- 3C-SiC [F-43m], Sr on Si's site: HSE06 d_min(Sr–C), q = +2 2.33 Å, Sr dopant offset from the lattice site at q = +2 0.04 Å, d_min(Sr–C), q = +1 2.32 Å, Sr dopant offset from the lattice site at q = +1 0.18 Å, d_min(Sr–C), q = 0 2.30 Å, Sr dopant offset from the lattice site at q = 0 0.22 Å